Computed values

Q: What does r2SCANh give for orthorhombic Sc2W3O12 in Pbcn (remark: without LO-TO splitting)?
A: The highest optical phonon frequency at Γ is 1049 cm⁻¹.

Q: What does r2SCAN give for CaZn2 in Imma?
A: The atomic volume is 20.6 Å³/atom.